Computed values

When the aqueous cleavage of the Si-N bond of SiF3-NHSiF3 (a cluster model of silicon nitride) by water (3 further explicit waters, in pure water, associative path) is calculated with ωB97M-V/C-PCM//B3LYP-D4 (remark: this method missed its lab check; ωB97M-V's Si-N barriers are far below those from measured etch rates), the activation free energy at 25 °C (largest rise from the reactants or any earlier minimum) is 31.9 kJ/mol and the log10(k_Eyring/s⁻¹) per bond at 25 °C in pure water is 7.2.

We ran r2SCAN-D4/SMD//B3LYP-D4 on water-induced Si–O bond scission of Si(OH)2F-OH in aqueous medium (+3 explicit H2O, pure H2O, associative, not the lowest path found) (remark: this method missed its lab check; a structure keeps a stray imaginary mode) and found that its activation free energy at 25 °C (largest rise from the reactants or any earlier minimum) is 46.6 kJ/mol.

When the aqueous cleavage of the Si-C bond of Si(OH)3-CH3 (a cluster model of a low-k organosilicate) by HF2⁻ (1 further explicit water, etchant at 1 mol/L, associative path) is calculated with PBE0-D3(BJ)/SMD//B3LYP-D4 (remark: this method missed its lab check; B3LYP-D4 and ωB97M-V disagree, so the saddle may be misplaced; with so few waters the barrier may be far off), the activation free energy at 25 °C (largest rise from the reactants or any earlier minimum) is 153.0 kJ/mol and the log10(k_Eyring/s⁻¹) per bond at 25 °C with 1 mol/L etchant is -14.0.

When the reaction in which HF2⁻, accompanied by NH4⁺, splits the Si–N bond of the silicon nitride model fragment Si(NH2)2(OH)-N(SiH3)2 in an aqueous medium (3 more waters included explicitly, 1 mol dm⁻³ etchant with its components already associated, proceeds associatively, not by the lowest path found) is calculated with r2SCAN-D4/SMD//B3LYP-D4 (remark: this method missed its lab check; ωB97M-V's Si-N barriers are far below those from measured etch rates), the activation free energy at 25 °C (largest rise from the reactants or any earlier minimum) is 85.9 kJ/mol.

When the OH⁻-induced splitting of the Si–N bond of the water-solvated silicon nitride cluster SiF3-N(SiH3)2 (6 additional explicit water molecules, 1 M etchant, associative mechanism, second alternative to the lowest pathway found) is calculated with PBE0-D3(BJ)/SMD//B3LYP-D4 (remark: this method missed its lab check; rough, as a constrained structure stands in for a saddle; ωB97M-V's Si-N barriers are far below those from measured etch rates), the activation free energy at 25 °C (largest rise from the reactants or any earlier minimum) is 73.5 kJ/mol.

When Ge-Ge bond cleavage by F⁻ in the germanium cluster model Ge(OH)2F-GeH3 in water (3 additional explicit H₂O, etchant at 1 mol L⁻¹, associative reaction path) is calculated with r2SCAN-D4/SMD//B3LYP-D4 (remark: this method missed its lab check; B3LYP-D4 and ωB97M-V disagree, so the saddle may be misplaced; a lower path may exist; ωB97M-V's barriers for Ge and SiGe are far above those from measured etch rates), the activation free energy at 25 °C (largest rise from the reactants or any earlier minimum) is 129.0 kJ/mol and the log10(k_Eyring/s⁻¹) per bond at 25 °C with 1 mol/L etchant is -9.8.

We ran ωB97M-V/C-PCM//B3LYP-D4 on aqueous Ta-O scission with NH3 as the etching species (TaO(OH)2-OTaO(OH)2 cluster for Ta2O5) (extra explicit H2O: 3, etchant: 1 mol/L, path: alternative to lowest found, mechanism: metal binds incoming group first) (remark: this method missed its lab check; the metal has fewer neighbors than in many solids, so may react far more easily than its film; the metal may hold too few waters; ωB97M-V's barriers on metals are below measured ones; forms with a further bridge, which can be much lower, were left out) and found that its activation free energy at 25 °C (largest rise from the reactants or any earlier minimum) is 104.4 kJ/mol.

We ran r2SCAN-D4/SMD//B3LYP-D4 on aqueous-phase scission of the zirconium–oxygen bond in Zr(OH)3-OZr(OH)3 (a molecular model for ZrO2) by the HF2⁻ ion (extra explicit H2O: 3, etchant: 1 mol/L, path: alternative to lowest found, mechanism: metal binds incoming group first) (remark: this method missed its lab check; the metal has fewer neighbors than in many solids, so may react far more easily than its film; the metal may hold too few waters; ωB97M-V's barriers on metals are below measured ones; forms with a further bridge, which can be much lower, were left out) and found that its activation free energy at 25 °C (largest rise from the reactants or any earlier minimum) is 42.8 kJ/mol.